First-principles data

Q: What does r2SCAN give for the Ga<sub>Zr</sub> defect in ZrB<sub>2</sub> in P6/mmm, hexagonal (remark: not checked against measurements; may not be converged with the cell's size)?
A: The solution energy (against bulk Ga and bulk Zr) is 5.29 eV.

Q: What does rev-vdW-DF2 on r2SCAN+rVV10 geometries give for one N2 molecule in vitreous MgSiO<sub>3</sub> (lowest-energy site in one cell, centered 2.3 Å from the nearest atom of the pristine glass, shortest contact N–Mg 2.39 Å) (remark: not checked against measurements; a learned potential made the glass; bonds of the glass change)?
A: The solution energy (from the free gas, negative if bound) is 0.58 eV.

Task: estimate the PBEsol on rescaled r2SCAN geometries result for C trapped at a vacancy of O in IrO2 in P42/mnm (C next to 3 Ir and 1 O, including the vacancy's formation, C taken from diamond, removed O referred to the pure element) (remark: not checked against measurements).
Answer: solution energy (without zero-point energy) 2.97 eV

Q: What does RPBE on r2SCAN geometries give for the Mg<sub>Al</sub> defect in RhAl in Pm-3m, cubic (rich limits from the elemental reference phases or the onset of spontaneous vacancy formation, neglecting secondary compound phases) (remark: not checked against measurements)?
A: The solution energy (Rh-rich, Mg from bulk Mg) is -1.37 eV and the solution energy (Al-rich, Mg from bulk Mg) is 0.22 eV.

Q: What does PBEsol on r2SCAN geometries give for the Ca<sub>Si</sub> defect in TiSi in Pnma, orthorhombic (rich limits from the elemental reference phases or the onset of spontaneous vacancy formation, neglecting secondary compound phases) (remark: not checked against measurements)?
A: The solution energy (Ti-rich, Ca from bulk Ca) is 3.33 eV and the solution energy (Si-rich, Ca from bulk Ca) is 5.04 eV.

Q: What does PBEsol on r2SCAN geometries give for an extra Ga atom in amorphous Ta4N (relaxed from the largest voids, mean over sites) (remark: not checked against measurements; a learned potential made the glass)?
A: The solution energy (against bulk Ga) is -0.70 eV.

Q: What does DD-PBE0 on r2SCAN geometries give for interstitially incorporated Ca in amorphous HfO<sub>2</sub> (charge state +2, E<sub>F</sub> at midgap, averaged over the lowest-energy site of each cell) (remark: not checked against measurements; a learned potential made the glass)?
A: The solution energy (against a free Ca atom) is -5.83 eV.

Task: estimate the PBEsol on rescaled r2SCAN geometries result for interstitial B in TaSi2 in P6222 (most stable site, B next to 4 Si and 4 Ta, B taken from α-rhombohedral B) (remark: not checked against measurements).
Answer: solution energy (without zero-point energy) 1.58 eV

Task: estimate the RPBE on rescaled r2SCAN geometries result for Cl bound to the N vacancy in VN in P-6m2, hexagonal (Cl neighbouring 6 V and 8 N, vacancy creation included, Cl from HCl precursor giving off H<sub>2</sub>, N removed to its elemental phase) (remark: not checked against measurements).
Answer: solution energy (without zero-point energy) 4.89 eV and solution energy (with zero-point energy from r2SCAN) 4.93 eV

Q: What does r2SCAN+rVV10 on rescaled r2SCAN geometries give for Cl bound to the Ti vacancy in Ti<sub>2</sub>AlC in P6<sub>3</sub>/mmc, hexagonal (3-fold Ti-coordinated Cl, one Al transferred from the Al to the Ti sublattice, relative to the defect-free host, chemical potentials from gaseous Cl<sub>2</sub> and pure Ti) (remark: not checked against measurements)?
A: The solution energy (without zero-point energy) is 1.48 eV and the solution energy (with zero-point energy from r2SCAN) is 1.50 eV.

Q: What does RPBE on rescaled r2SCAN geometries give for Ar bound to the Si vacancy in Ni<sub>2</sub>Si in Pnma, orthorhombic (Ar coordinated by 10 Ni and 2 Si, vacancy formation energy included, Ar referenced to Ar gas and removed Si to elemental Si) (remark: not checked against measurements)?
A: The solution energy (without zero-point energy) is 8.05 eV and the solution energy (with zero-point energy from r2SCAN) is 8.09 eV.

Q: What does r2SCAN give for the Mg<sub>Mo</sub> defect in MoSi<sub>2</sub> in I4/mmm, tetragonal (remark: not checked against measurements; may not be converged with the cell's size)?
A: The solution energy (against bulk Mg and bulk Mo) is 3.61 eV.